Calculated properties

At the r2SCAN meta-GGA level, the (010) surface plane of perovskite NaSbO3 (remark: may be polar) shows a surface energy of 1.58 J/m2.